Calculated properties

At the LDA (VWN) level, Ag$_2$Au$_2$BaCa in P$\bar{3}$m1 (at 2 GPa) shows a mean density of states in a window of roughly ±0.2 eV centred on E$_F$ of 0.299 states/eV per atom.
According to vdW-DF-cx, VAu7 in Fm-3m has a mean density of states in a window of roughly ±0.2 eV centred on E$_F$ of 0.691 states/eV per atom, a spin polarization P close to the Fermi level of 46.07 % and a maximum site-projected spin moment of 2.841 μ_B.
According to r2SCAN+SOC, P$_2$Ru$_2$Y in I4/mmm has a mean density of states in a window of roughly ±0.2 eV centred on E$_F$ of 0.357 states/eV per atom.
At the SCC-DFTB (tight binding) level, Ag (+0.75% biaxial strain in the (110) plane) shows a mean density of states in a window of roughly ±0.2 eV centred on E$_F$ of 0.339 states/eV per atom, an average Fermi velocity of 11.66 10⁵ m/s, a strain-induced change in total energy of 0.685 meV atom⁻¹ and a direction-averaged in-plane stress σ$_{ip}$ (positive for tension) of 0.817 GPa.